compound & symmetry & case & functional & result \\
\hline
Bi3V3N8 & Pm & Sb substituting for Bi (site 1 of 3), 1 in 6 & DFT-LDA & a 7.483 Å; lattice parameter b 3.276 Å; c-axis length 8.678 Å; ⟨d⟩ from the doped site to its 3 NNs 2.100 Å; volume change per atom -0.157 % \\
tetragonal ordered Hf$_{0.5}$Zr$_{0.5}$SiO$_4$ & I$\bar{4}$m2, tetragonal & Bi$_\text{Si}$ (site 1 of 2), 1 in 6 & DFT (PBEsol) & a 6.614 Å; c-axis length 6.135 Å; ⟨d⟩ from the doped site to its 4 NNs 2.054 Å; volume change per atom 3.411 % \\
orthorhombic WO$_3$ (tungsten trioxide) & Cmcm, orthorhombic & Ta$_\text{W}$, under +2.4% of biaxial strain in the (010) plane, 12.5% Ta & DFT (PBE) & a 5.645 Å; lattice parameter b 5.421 Å; c-axis length 7.718 Å; ⟨d⟩ from the doped site to its 6 NNs 2.007 Å; volume change per atom 0.044 % \\
GeSb2Se2Te2 & R3m & As substituting for Se (3-fold site), 5.56% As & r²SCAN+rVV10 & a 4.109 Å; c-axis length 40.74 Å; ⟨d⟩ from the doped site to its 3 NNs 2.742 Å; volume change per atom -0.338 % \\
tetragonal ordered In$_{0.5}$Ga$_{0.25}$Al$_{0.25}$As & P$\bar{4}$2m, tetragonal & - & DFT (PBE) & a 5.948 Å; c-axis length 5.983 Å \\
CdZnS2 & P63mc & - & DFT (PBE) & a 4.004 Å; c-axis length 13.21 Å \\
W2V2S7Se & Pm & Cl substituting for S (site 4 of 7), 14.3% Cl & PBE+D3(BJ) & a 5.483 Å; lattice parameter b 3.158 Å; c-axis length 11.99 Å; ⟨d⟩ from the doped site to its 3 NNs 2.407 Å; volume change per atom 0.174 % \\
GaAl3Sb4 & R3m & - & DFT (PBEsol) & a 4.354 Å; c-axis length 42.62 Å \\